Computed values

compound  symmetry  theory  average nearest-neighbor distance at the 14-coordinate Hf site [angstrom]
Hf10PdPt  C2/m  DFT-r2SCAN  3.213